Simulation summary

Calculations on electrons in TiSn2O6 in P42/mnm with r²SCAN + SOC yield a Seebeck coefficient (1e+18 cm⁻³ doping, 600 K) of -613 μV K⁻¹, a Seebeck coefficient (1e+19 cm⁻³ doping, 600 K) of -415 μV K⁻¹, a Seebeck coefficient (1e+20 cm⁻³ doping, 600 K) of -226 μV K⁻¹ and a Seebeck coefficient (1e+21 cm⁻³ doping, 600 K) of -93 μV K⁻¹.
With HSE06 + SOC, we obtain for p-type conduction in CaFe2O4-type monocalcium gallate a Seebeck coefficient (1e+18 cm⁻³ doping, 600 K) of 820 μV K⁻¹, a Seebeck coefficient (1e+19 cm⁻³ doping, 600 K) of 622 μV K⁻¹, a Seebeck coefficient (1e+20 cm⁻³ doping, 600 K) of 424 μV K⁻¹ and a Seebeck coefficient (1e+21 cm⁻³ doping, 600 K) of 227 μV K⁻¹.
With HSE06 + SOC, we obtain for p-type conduction in triclinic ZnInAlTe₃Se in P1, triclinic a Seebeck coefficient (1e+18 cm⁻³ doping, 600 K) of 532 μV K⁻¹, a Seebeck coefficient (1e+19 cm⁻³ doping, 600 K) of 339 μV K⁻¹, a Seebeck coefficient (1e+20 cm⁻³ doping, 600 K) of 182 μV K⁻¹ and a Seebeck coefficient (1e+21 cm⁻³ doping, 600 K) of 92 μV K⁻¹.
With r²SCAN + SOC, we obtain for n-type carriers in rhombohedral bismuth scandium oxide (BiScO₃) in R3c, rhombohedral a Seebeck coefficient (1e+18 cm⁻³ doping, 600 K) of -648 μV K⁻¹, a Seebeck coefficient (1e+19 cm⁻³ doping, 600 K) of -450 μV K⁻¹, a Seebeck coefficient (1e+20 cm⁻³ doping, 600 K) of -257 μV K⁻¹ and a Seebeck coefficient (1e+21 cm⁻³ doping, 600 K) of -93 μV K⁻¹.
Calculations on n-type carriers in rhombohedral Ba₂CuO₂Br in R-3m, rhombohedral with r²SCAN + SOC yield a Seebeck coefficient (1e+18 cm⁻³ doping, 600 K) of -696 μV K⁻¹, a Seebeck coefficient (1e+19 cm⁻³ doping, 600 K) of -497 μV K⁻¹, a Seebeck coefficient (1e+20 cm⁻³ doping, 600 K) of -302 μV K⁻¹ and a Seebeck coefficient (1e+21 cm⁻³ doping, 600 K) of -122 μV K⁻¹.
Calculations on holes in AgSnAsTe3 in P21/m with HSE06 + SOC yield a Seebeck coefficient (1e+18 cm⁻³ doping, 600 K) of 272 μV K⁻¹, a Seebeck coefficient (1e+19 cm⁻³ doping, 600 K) of 421 μV K⁻¹, a Seebeck coefficient (1e+20 cm⁻³ doping, 600 K) of 236 μV K⁻¹ and a Seebeck coefficient (1e+21 cm⁻³ doping, 600 K) of 67 μV K⁻¹.
Calculations on p-type conduction in tetragonal AlZrSbO₆ in P4₂nm, tetragonal with r²SCAN + SOC yield a Seebeck coefficient (1e+18 cm⁻³ doping, 600 K) of 655 μV K⁻¹, a Seebeck coefficient (1e+19 cm⁻³ doping, 600 K) of 458 μV K⁻¹, a Seebeck coefficient (1e+20 cm⁻³ doping, 600 K) of 263 μV K⁻¹ and a Seebeck coefficient (1e+21 cm⁻³ doping, 600 K) of 97 μV K⁻¹.
Calculations on n-type carriers in monoclinic Te₃Se₄ in C2/m, monoclinic with HSE06 + SOC yield a Seebeck coefficient (1e+18 cm⁻³ doping, 600 K) of 3 μV K⁻¹, a Seebeck coefficient (1e+19 cm⁻³ doping, 600 K) of 3 μV K⁻¹, a Seebeck coefficient (1e+20 cm⁻³ doping, 600 K) of 4 μV K⁻¹ and a Seebeck coefficient (1e+21 cm⁻³ doping, 600 K) of 17 μV K⁻¹.
With HSE06 + SOC, we obtain for electrons in ZnAl2O4 spinel in Fd-3m a Seebeck coefficient (1e+18 cm⁻³ doping, 600 K) of -456 μV K⁻¹, a Seebeck coefficient (1e+19 cm⁻³ doping, 600 K) of -262 μV K⁻¹ and a Seebeck coefficient (1e+20 cm⁻³ doping, 600 K) of -99 μV K⁻¹.
Calculations on p-type conduction in monoclinic Zr(PO₄)F in C2/c, monoclinic with r²SCAN + SOC (remark: The holes are so heavy that they may hop rather than move in bands, which the calculation assumes) yield a Seebeck coefficient (1e+18 cm⁻³ doping, 600 K) of 838 μV K⁻¹, a Seebeck coefficient (1e+19 cm⁻³ doping, 600 K) of 640 μV K⁻¹, a Seebeck coefficient (1e+20 cm⁻³ doping, 600 K) of 441 μV K⁻¹ and a Seebeck coefficient (1e+21 cm⁻³ doping, 600 K) of 242 μV K⁻¹.
With r²SCAN + SOC, we obtain for holes in Ba3Si2P4 in C2/c (remark: The undoped crystal's own electrons and holes change the coefficient by 10 μV/K or more up to 10¹⁹ per cm³ at 900 K, and the second set's often at heavier doping and lower temperature too. Those values, of which some even have their sign reversed, hang on the gap, and on giving electrons and holes the same relaxation time. r2SCAN usually makes a gap too narrow. HSE06 gives these bands a gap of 1.24 eV) a Seebeck coefficient (1e+18 cm⁻³ doping, 600 K) of 668 μV K⁻¹, a Seebeck coefficient (1e+19 cm⁻³ doping, 600 K) of 473 μV K⁻¹, a Seebeck coefficient (1e+20 cm⁻³ doping, 600 K) of 278 μV K⁻¹ and a Seebeck coefficient (1e+21 cm⁻³ doping, 600 K) of 96 μV K⁻¹.
With HSE06 + SOC, we obtain for p-type conduction in monoclinic Ga₄SnS₇ in Pc, monoclinic a Seebeck coefficient (1e+18 cm⁻³ doping, 600 K) of 664 μV K⁻¹, a Seebeck coefficient (1e+19 cm⁻³ doping, 600 K) of 466 μV K⁻¹, a Seebeck coefficient (1e+20 cm⁻³ doping, 600 K) of 272 μV K⁻¹ and a Seebeck coefficient (1e+21 cm⁻³ doping, 600 K) of 102 μV K⁻¹.
With r²SCAN + SOC, we obtain for n-type carriers in orthorhombic YAgSe₂ in P2₁2₁2₁, orthorhombic a Seebeck coefficient (1e+18 cm⁻³ doping, 600 K) of -654 μV K⁻¹, a Seebeck coefficient (1e+19 cm⁻³ doping, 600 K) of -456 μV K⁻¹, a Seebeck coefficient (1e+20 cm⁻³ doping, 600 K) of -261 μV K⁻¹ and a Seebeck coefficient (1e+21 cm⁻³ doping, 600 K) of -99 μV K⁻¹.
With r²SCAN + SOC, we obtain for p-type conduction in rhombohedral silver(I) orthoborate (Ag₃BO₃) in R-3c, rhombohedral (remark: The undoped crystal's own electrons and holes change the coefficient by 10 μV/K or more up to 10¹⁸ per cm³ at 900 K, and the second set's often at heavier doping and lower temperature too. Those values hang on the gap, and on giving electrons and holes the same relaxation time. r2SCAN usually makes a gap too narrow. HSE06 gives these bands a gap of 2.20 eV) a Seebeck coefficient (1e+18 cm⁻³ doping, 600 K) of 773 μV K⁻¹, a Seebeck coefficient (1e+19 cm⁻³ doping, 600 K) of 574 μV K⁻¹, a Seebeck coefficient (1e+20 cm⁻³ doping, 600 K) of 376 μV K⁻¹ and a Seebeck coefficient (1e+21 cm⁻³ doping, 600 K) of 177 μV K⁻¹.
With r²SCAN + SOC, we obtain for p-type conduction in triclinic GaS₂ in P-1, triclinic (remark: The undoped crystal's own electrons and holes change the coefficient by 10 μV/K or more up to 10¹⁸ per cm³ at 900 K, and the second set's often at heavier doping and lower temperature too. Those values hang on the gap, and on giving electrons and holes the same relaxation time. r2SCAN usually makes a gap too narrow. HSE06 gives these bands a gap of 2.16 eV) a Seebeck coefficient (1e+18 cm⁻³ doping, 600 K) of 771 μV K⁻¹, a Seebeck coefficient (1e+19 cm⁻³ doping, 600 K) of 573 μV K⁻¹, a Seebeck coefficient (1e+20 cm⁻³ doping, 600 K) of 375 μV K⁻¹ and a Seebeck coefficient (1e+21 cm⁻³ doping, 600 K) of 178 μV K⁻¹.
With r²SCAN + SOC, we obtain for p-type conduction in orthorhombic MgB₂C₂ in Pnnm, orthorhombic a Seebeck coefficient (1e+18 cm⁻³ doping, 600 K) of 601 μV K⁻¹, a Seebeck coefficient (1e+19 cm⁻³ doping, 600 K) of 404 μV K⁻¹, a Seebeck coefficient (1e+20 cm⁻³ doping, 600 K) of 222 μV K⁻¹ and a Seebeck coefficient (1e+21 cm⁻³ doping, 600 K) of 111 μV K⁻¹.
Calculations on n-type carriers in tetragonal Na₂PtH₄ in I4/mmm, tetragonal with r²SCAN + SOC yield a Seebeck coefficient (1e+18 cm⁻³ doping, 600 K) of -513 μV K⁻¹, a Seebeck coefficient (1e+19 cm⁻³ doping, 600 K) of -317 μV K⁻¹ and a Seebeck coefficient (1e+20 cm⁻³ doping, 600 K) of -138 μV K⁻¹.
With HSE06 + SOC, we obtain for holes in Na2Te in Fm-3m a Seebeck coefficient (1e+18 cm⁻³ doping, 600 K) of 719 μV K⁻¹, a Seebeck coefficient (1e+19 cm⁻³ doping, 600 K) of 521 μV K⁻¹, a Seebeck coefficient (1e+20 cm⁻³ doping, 600 K) of 326 μV K⁻¹ and a Seebeck coefficient (1e+21 cm⁻³ doping, 600 K) of 151 μV K⁻¹.
With HSE06 + SOC, we obtain for holes in MgZn3F8 in Cm a Seebeck coefficient (1e+18 cm⁻³ doping, 600 K) of 759 μV K⁻¹, a Seebeck coefficient (1e+19 cm⁻³ doping, 600 K) of 560 μV K⁻¹, a Seebeck coefficient (1e+20 cm⁻³ doping, 600 K) of 362 μV K⁻¹ and a Seebeck coefficient (1e+21 cm⁻³ doping, 600 K) of 166 μV K⁻¹.
Calculations on n-type carriers in triclinic Bi₂O₂(SO₃) in P1, triclinic with HSE06 + SOC yield a Seebeck coefficient (1e+18 cm⁻³ doping, 600 K) of -567 μV K⁻¹, a Seebeck coefficient (1e+19 cm⁻³ doping, 600 K) of -370 μV K⁻¹, a Seebeck coefficient (1e+20 cm⁻³ doping, 600 K) of -188 μV K⁻¹ and a Seebeck coefficient (1e+21 cm⁻³ doping, 600 K) of -69 μV K⁻¹.
Calculations on n-type carriers in monoclinic SrGaF₅ in C2/c, monoclinic with r²SCAN + SOC yield a Seebeck coefficient (1e+18 cm⁻³ doping, 600 K) of -513 μV K⁻¹, a Seebeck coefficient (1e+19 cm⁻³ doping, 600 K) of -317 μV K⁻¹ and a Seebeck coefficient (1e+20 cm⁻³ doping, 600 K) of -138 μV K⁻¹.
With r²SCAN + SOC, we obtain for p-type conduction in orthorhombic ordered AgGe₀.₅Si₀.₅Te₂ in Fmm2, orthorhombic (remark: The undoped crystal's own electrons and holes change the coefficient by 10 μV/K or more up to 10¹⁸ per cm³ at 300 K, up to 10¹⁹ at 600 K and up to 10²⁰ at 900 K, and the second set's often at heavier doping and lower temperature too. Those values, of which some even have their sign reversed, hang on the gap, and on giving electrons and holes the same relaxation time. r2SCAN usually makes a gap too narrow. HSE06 gives these bands a gap of 0.41 eV) a Seebeck coefficient (1e+18 cm⁻³ doping, 600 K) of -4 μV K⁻¹, a Seebeck coefficient (1e+19 cm⁻³ doping, 600 K) of 140 μV K⁻¹, a Seebeck coefficient (1e+20 cm⁻³ doping, 600 K) of 180 μV K⁻¹ and a Seebeck coefficient (1e+21 cm⁻³ doping, 600 K) of 86 μV K⁻¹.
Calculations on electrons in rock-salt CaS in Fm-3m with r²SCAN + SOC yield a Seebeck coefficient (1e+18 cm⁻³ doping, 600 K) of -592 μV K⁻¹, a Seebeck coefficient (1e+19 cm⁻³ doping, 600 K) of -395 μV K⁻¹, a Seebeck coefficient (1e+20 cm⁻³ doping, 600 K) of -205 μV K⁻¹ and a Seebeck coefficient (1e+21 cm⁻³ doping, 600 K) of -65 μV K⁻¹.
Calculations on p-type conduction in rhombohedral diantimony tritelluride with r²SCAN + SOC (remark: The undoped crystal's own electrons and holes change the coefficient by 10 μV/K or more up to 10¹⁸ per cm³ at 300 K, up to 10¹⁹ at 600 K and up to 10²⁰ at 900 K, and the second set's often at heavier doping and lower temperature too. Those values hang on the gap, and on giving electrons and holes the same relaxation time. r2SCAN usually makes a gap too narrow. HSE06 gives these bands a gap of 0.05 eV) yield a Seebeck coefficient (1e+18 cm⁻³ doping, 600 K) of 70 μV K⁻¹, a Seebeck coefficient (1e+19 cm⁻³ doping, 600 K) of 195 μV K⁻¹, a Seebeck coefficient (1e+20 cm⁻³ doping, 600 K) of 181 μV K⁻¹ and a Seebeck coefficient (1e+21 cm⁻³ doping, 600 K) of 59 μV K⁻¹.